DFT results

CuNi7S16 (space group P-1)
functional: HSEsol
crystal density: 4.50 g cm⁻³
decomposition energy ΔEd (compound minus competing phases): 11 meV atom⁻¹

BaEuO2 (space group R-3m)
functional: DFT-r2SCAN
cell volume per atom: 18.3 Å3/atom

ZnP (space group Pbca)
functional: r2SCAN+rVV10
heat of formation: -0.25 eV per atom

TbPdGe (space group Imm2)
functional: DFT-r2SCAN
crystal density: 9.59 g cm⁻³
decomposition energy ΔEd (compound minus competing phases): 6 meV atom⁻¹
DOS(EF): 0.37 per eV per atom

β-Nb2C (space group P-31m), (2-1-12) surface plane
functional: DFT-r2SCAN
surface energy per unit area: 3.02 J m-2

TiW15Ru48 (space group Fmm2)
functional: DFT-r2SCAN
net magnetic moment μ: 0.00 μB/atom

ThRhAl (space group P-62m)
functional: DFT-r2SCAN
remark: −2.85 eV on another face
F adsorption energy (r2SCAN): -2.512 eV

Nb3B2 (space group P4/mbm), (201) surface plane
functional: DFT-r2SCAN
remark: on (201), next to Nb
r2SCAN H2O* dissociation barrier: 0.18 eV
ETS for H2O dissociation in r2SCAN: -0.792 eV

LaMnAl11 (space group C2/m)
functional: DFT-r2SCAN
maximum local magnetic moment: 2.76 Bohr magnetons
saturation magnetization: 0.00 T
Fermi-level spin polarization magnitude: 0.00 %
magnetic energy difference ΔE = E_other − EFM (lowest-energy other order): -43 meV per magnetic atom

antiperovskite Gd3AlC
functional: DFT-r2SCAN
cell volume per atom: 24.2 Å3/atom

PdSbTe (space group P2_13), V_Sb^{0}, antimony chemical potential at its upper limit
functional: DFT-r2SCAN
defect formation enthalpy ΔHf: 1.31 eV

NaMn7O12 (space group Im-3)
functional: DFT-r2SCAN
net magnetic moment μ: 1.30 μB/atom

Zr3GeO8 (space group I-42m)
functional: DFT-r2SCAN
Wulff-averaged surface energy: 1.545 J m-2
surface area fraction of the dominant form on the equilibrium crystal shape: 36 %
particle flatness (Wulff model): 1.12
Wulff shape elongation: 1
equilibrium morphology sphericity: 0.96
formation energy E_f of 5 nm NPs: -3.137 eV per atom

RbPt5Ge2 (space group P4/mmm), (001) surface
functional: DFT-PBEsol
surface energy per unit area: 0.33 J m-2

Ag24RhP7Te32 (space group P1)
functional: r2SCAN+rVV10
cell volume per atom: 28.8 Å3/atom

LiGdMo2O8 (space group P2/c)
functional: DFT-r2SCAN
cell volume per atom: 12.3 Å3/atom